Calculated properties

Q: What does DFT-PBE give for monoclinic ordered Al1.5Ga0.5O3 [Cm, monoclinic] ((010) plane strained biaxially by +1.5%)?
A: The lattice constant a is 12.28 Å, the lattice constant b is 2.962 Å, the lattice constant c is 5.806 Å, the density is 3.994 g/cm³, the mean distance to the nearest neighbour is 1.822 Å and the shortest distance from O to its first shell of neighbours is 1.776 Å.

Task: estimate the DFT (r2SCAN) result for In4TeSe2S [P3m1].
Answer: electron effective mass 0.10 m_e

Q: What does LDA (VWN) give for orthorhombic germanium monotelluride [Pnma, orthorhombic]?
A: The calculated band gap is 0.59 eV.
Experimentally, GeTe (amorphous) has an optical gap of 0.7 eV (298 K, Tauc extrapolation, optical absorption).

Q: What does DFT (LDA) give for tetragonal La3Ti2AlO9 [P4/mmm, tetragonal] (at 16 GPa)?
A: The lattice constant a is 3.755 Å, the lattice constant c is 11.26 Å, the density is 7.146 g/cm³, the mean distance to the nearest neighbour is 2.012 Å and the mean distance from the Al site to its 6 nearest neighbours is 1.849 Å.

Q: What does MACE-MPA-0 (machine-learned potential) give for cubic potassium hexafluoromolybdate(III) [Fm-3m, cubic] (at 15 GPa)?
A: The volume is 15.3 Å³/atom.

Q: What does optB88-vdW give for trigonal ordered HfS1.4Se0.6 [P3m1, trigonal] (remark: doubtful: the gap is so narrow that the bands may be inverted)?
A: The hole mass (harmonic mean over directions) is 0.261 m_e.

Q: What does DFT-PBE give for monoclinic GeSi2O6 [C2, monoclinic] (+1.6% biaxial strain parallel to (100), zero out-of-plane strain)?
A: The electron effective mass is 0.68 m_e.

Q: What does DFT-PBE give for rutile magnesium fluoride [P4_2/mnm, tetragonal] ((001) plane strained biaxially by -1.6%)?
A: The energy relative to the unstrained cell is 3.864 meV/atom and the mean in-plane stress, positive in tension is -2.980 GPa.

Q: What does DFT-PBE give for tetragonal BaSrHf2O6 [P4/nbm, tetragonal]?
A: The electron effective mass is 0.55 m_e.

Task: estimate the rev-vdW-DF2 result for trigonal ordered In0.25Ga0.75S [P3m1, trigonal].
Answer: electron effective mass 0.16 m_e

Task: estimate the PBE+U result for Ni3AsO4F3 [R3].
Answer: volume 15.0 Å³/atom

Q: What does DFT-PBE give for 4H-silicon carbide (+2% strain applied along the [0001] axis)?
A: The electron effective mass is 0.35 m_e.
As measured, unstrained SiC (4H, P63mc) has an electron mass of 0.36 m_e (conductivity).